Computed values

r2SCAN meta-GGA gives rhombohedral K$_2$SiTeO$_6$ (space group R3, No. 146) a V/N of 14 Å3/atom.
r2SCAN meta-GGA gives tetragonal cesium ruthenium phosphide CsRu$_2$P$_2$ (space group I4/mmm, No. 139) a D$_{calc}$ of 5.74 g/cc, an E$_{compound}$ − E$_{competing}$ phases of -94 meV atom⁻¹, an energy of cohesion of 4.75 eV atom⁻¹ and a DOS(E$_F$) of 0.45 per eV per atom.
PBEsol rigid separation gives the TiC/HfO$_2$/SiO$_2$ structure (t_HfO$_2$ = 2.1 nm, t_SiO$_2$ = 0.5 nm) whose cap plane contains 1 Al, oxygen plane 3 empty site(s), contact plane 4 empty site(s) and second plane 3 N plus 1 O a work of separation of 10.3 J m-2.
VASP (PBE) gives a dilute solid solution of zinc in silver held at 750 °C and −1.5 GPa (remark: positive pressure is hydrostatic tension) a binding energy of the vacancy–solute complex of 0.0188 eV, a relaxation volume V$_{rel}$ of the solute atom of -2.96 Å^3, an attempt rate of 1.09 THz and a log10 of the impurity diffusion coefficient in cm² s⁻¹ of -9.483.